First-principles data

| crystal | space group | case | method | remark | result |
|---|---|---|---|---|---|
| N(CH₃)₂ adsorbed on the Al-terminated Al₃Ta(110) surface precovered with 17.2 Al atoms/nm² | - | supercell area of 1.4 nm² | rev-vdW-DF2 | - | q_ads (Bader) -0.93 e; ΔΦ_ads -0.43 eV; highest unscaled harmonic adsorbate frequency ω_max 2992 cm⁻¹ |
| β-gallium oxide | - | Be_{Ga}-Fe_{Ga} complex, charge state -1, total spin 5/2, Ga sites with CN = 4 (avg. Ga–O 1.84 Å) and CN = 6 (avg. 2.00 Å), point group ≈ C1 | r2SCAN on HSE06 geometries | - | spin population summed over all Be atoms 0.01 electrons; spin population summed over all Fe atoms 4.18 electrons; spin population summed over all Ga atoms 0.03 electrons; spin population summed over all O atoms 0.78 electrons |
| the reaction N2H4* → 2 NH2* on Ir(111) precovered with 1.9 (Cp) per nm² | - | 1.61 nm² cell | harmonic transition-state theory on optB88-vdW//rev-vdW-DF2 | the same calculation in rev-vdW-DF2 missed its lab check on clean surfaces' barriers; the layer has a lower arrangement that the search missed; any barrier to entering the layer is left out | log10 of the probability of reaction per impinging gas molecule at 300 °C, provided the layer does not block it 0.0 |
| α-cristobalite SiO₂(101) slab bearing 4.9 single silanols (≡Si-OH) per square nanometer of surface | - | band of the bend of OH bonded to Si (mixed with the Si-O stretch of OH bonded to Si; motion of the slab's own bonds; 2 modes per cell) at the reacting site before the step O-H* + SiPh(OMe)3 → O-SiPh(OMe)2* + MeOH, 1.6 nm² surface cell | PBEsol | not checked against measurements | IR intensity per cell with the field normal to the surface 23 km/mol |
| amorphous InGaZnO₄ generated with a cooling rate of 3 K/ps | - | In atom (bonded to 5 O; 3.90 Å from the defect) at an O vacancy with one H 2.1 Å away (charge -1; as H on metal; the missing O was bonded to 2 In, 1 Ga and 1 Zn; the metals nearest to the vacant site are In at 1.3 Å, In at 2.1 Å, Ga at 2.3 Å, Zn at 2.7 Å and Ga at 3.4 Å) | r2SCAN | not checked against measurements; a learned potential made the glass; metals trap two of the electrons, and in HSE06 such forms are almost never as stable as charge +1; without the cell's charged background, about 0.2 eV higher per unit of positive charge; with the core hole its sign may differ | In 1s BE shift (initial state only) vs. mean In BE of the defect-free film 0.12 eV; initial-state ΔBE(In 1s) vs. the same atom without the defect -0.04 eV |
| Al4Sb3As | P-43m | Ta on Al's site, an ordered alloy | DD-RSH-CAM | spin-orbit coupling matters here, and is left out; less sure for a partly filled d or f shell | E(+/0) - E_VBM 0.44 eV; E_CBM - E(+/0) 1.03 eV |
| CoCp(CO)2 adsorbed on bare Ti(0001) | - | coverage 0.84 per nm², intact | r2SCAN+rVV10 | partly dissociated, with a bond stretched by over 18%; may include a change of the slab's magnetic state; the slab's magnetism is unchecked; the slab's magnetism is probably much exaggerated; some Bader basins are ill defined | adsorbate net charge from Bader analysis -5.48 e |
| Mo diffusion along the coincidence interface of Ru(0001) with Ta-terminated WC-type TaN(0001) | - | domain-matched at 16:13 surface unit cells, 13.9° twist, TaN carrying strains of 2.2% and 2.2% | RPBE | the same calculation in r2SCAN missed its lab check; an idealized interface | substitutional molybdenum energy relative to the most stable molybdenum state there 0.00 eV |
| Sb at the Mo/β-Si₃N₄ coincidence phase boundary, (110) plane of Mo against (0001) plane of β-Si₃N₄ | - | one solute per 1.05 nm² of interface, lattice-matched at 15:2 surface cells with a 19.5° twist, mismatch strain of 3.6% and 1.5% taken up by Si₃N₄ | r2SCAN | this method missed its lab check; an idealized interface, with no sites tried inside the Si3N4; the fracture surfaces are metastable | ΔW_sep per solute atom (Rice-Wang), solute on the Mo fracture surface, negative for embrittlement -1.39 eV; work of separation with solute minus that without, per area (solute on the Mo side of the fracture) -0.21 J/m² |
| Fe_2 cluster adsorbed on Ag(111) | - | lowest-energy structure lying parallel to the surface | r2SCAN+rVV10 | - | minimum intra-cluster Fe-Fe bond length 2.20 angstrom; nearest-neighbor distance to a surface Ag atom 2.59 angstrom; net Bader charge of the cluster 0.52 e; net spin magnetization of the cluster by Hirshfeld partitioning 6.8 μ_B; cluster–substrate binding energy excluding the relaxation of the detached cluster (positive = bound) 3.51 eV |
| Mn-decorated Σ17 [001](530) symmetric tilt GB of bcc-Mo | - | substituted for Mo, areal solute concentration 3.46 atoms/nm² | r2SCAN + Landauer transport | this method missed its lab check on pure metals' clean boundaries; what a magnetic solute adds depends strongly on the functional; the functionals differ on the solute's moment; may not be converged | segregation-induced change in GB specific resistance -0.064 fΩ m²; areal resistance 0.796 fΩ m²; electron reflection coefficient R (mean) 48.8 %; specific Landauer conductance (per unit area) 0.6134 ×10¹⁵ S/m² |
| gas-phase protolysis MoCp2Cl2 + CH3OH → Mo(CH3O)Cp2Cl + HCl | - | - | transition-state theory with Eckart tunneling on ωB97M-V//ωB97X-D3(BJ) | this method missed its lab check on rates | common logarithm of the limiting high-pressure reaction probability per collision at 100 °C -18.9; common logarithm of the limiting high-pressure reaction probability per collision at 200 °C -16.2; common logarithm of the limiting high-pressure reaction probability per collision at 300 °C -14.3; common logarithm of the limiting high-pressure reaction probability per collision at 400 °C -13.1 |
| In-Ga-Zn oxide (amorphous, 2:1:3 metal atomic ratio) | - | O atom (bonded to 2 In and 1 Zn at 1.93 to 2.07 Å), melt-quench model no. 5, without defects | LAK on r2SCAN geometries | such values missed their lab check; a learned potential made the glass | ¹⁷O QCC (C_Q) 4.91 MHz |
| 3C-SiC (F-43m) with Ti on 6.25% of the Si sites (3.0×10²¹ cm⁻³) | - | periodic array of neutral dopants, at the undoped r2SCAN lattice, no spin-orbit coupling | LAK on r2SCAN geometries | not checked against measurements | EV(doped) − EV(undoped) with the host cores aligned -0.208 eV; valence-band-edge spectral weight after doping 93 %; titanium character of the valence band edge 4.7 %; host-core-aligned shift of the conduction band minimum (CBM) with doping -0.030 eV; retained spectral weight at the conduction band minimum (CBM) 84 %; Ti-projected weight of the conduction-band edge 13 % |
| B at the Σ9 (114)[11̄0] symmetric tilt grain boundary in fcc Rh | - | interstitial impurity, 3.26 impurity atoms per nm² | r2SCAN | - | closest B-Rh approach 2.06 angstrom; B solute Bader net charge 0.26 e; segregation-induced normal expansion of the grain boundary, relative to the undecorated boundary 0.19 angstrom |
| the aqueous equilibrium [Au(C3H4N2)(H2O)]⁺ ⇌ [Au(C3H4N2)(OH)] + H⁺ | - | ligand, in any protonation state: imidazole | ωB97M-V/C-PCM//B3LYP-D4 with no outer waters and a literature proton hydration energy | the same calculation in ωB97M-V/SMD missed its lab check | negative base-10 logarithm of the acid dissociation constant at 25 °C 1.7 |